Computed values

At the DFT-HSE06 level, the Nb-H pair (Nb_{W}–Hᵢ) in 2H-tungsten disulfide (remark: shallow levels aren't counted) shows an only stable defect charge of 0 e.
According to DFT-HSE06, B replacing Ga in zinc-blende gallium arsenide (F4̄3m) (remark: shallow levels aren't counted) has an only stable defect charge of 0 e.
According to DFT-HSE06, Si on B's site next to interstitial H in cubic BAs (F-43m) (remark: shallow levels aren't counted) has an only stable defect charge of 0 e.
At the DFT-HSE06 level, the N-Sn pair (N_{O}–Sn_{Zn}) in wurtzite zinc oxide (remark: shallow levels aren't counted) shows an only stable defect charge of 1 e.
At the DFT-HSE06 level, F on O's site next to interstitial H in InGaZnO4 (P2/m) (an ordered alloy) (remark: shallow levels aren't counted) shows an only stable defect charge of 2 e.
According to DFT-HSE06, Hf on In's site next to interstitial H in bixbyite In2O3 (Ia-3) (remark: shallow levels aren't counted) has an only stable defect charge of 2 e.
At the DFT-HSE06 level, the C-H pair (C_{As}–Hᵢ) in CuAu-type GaInAs₂ (an ordered alloy) (remark: shallow levels aren't counted) shows an only stable defect charge of 0 e.
According to DFT-HSE06, interstitial H next to interstitial O in diamond-cubic Ge (Fd-3m) (remark: shallow levels aren't counted) has an only stable defect charge of 1 e.
According to DFT-HSE06, the Se-Si pair (Se_{P}–Si_{In}) in zinc-blende indium phosphide (F4̄3m) (remark: shallow levels aren't counted) has an only stable defect charge of 2 e.
According to DFT-HSE06, the F-F pair (Fᵢ–Fᵢ) in zinc-blende SiGe (an ordered alloy) (remark: F_i–F_i(0) can rearrange into a lower defect; shallow levels aren't counted) has an only stable defect charge of 0 e.
According to DFT-HSE06, the Sb-Ni pair (Sb_{Si}–Niᵢ) in diamond cubic silicon (remark: shallow levels aren't counted) has an only stable defect charge of 1 e.
At the DFT-HSE06 level, the Mg-H pair (Mg_{Ga}–Hᵢ) in α-gallium nitride (remark: shallow levels aren't counted) shows an only stable defect charge of 0 e.
According to DFT-HSE06, the B-N pair (B_{Si}–N_{C}) in 3C-silicon carbide (remark: shallow levels aren't counted) has an only stable defect charge of 0 e.
At the DFT-HSE06 level, In replacing Ga in β-gallium(III) oxide (remark: shallow levels aren't counted) shows an only stable defect charge of 0 e.
According to DFT-HSE06, Cd replacing Ga in zinc-blende gallium phosphide (F4̄3m) (remark: shallow levels aren't counted) has an only stable defect charge of -1 e.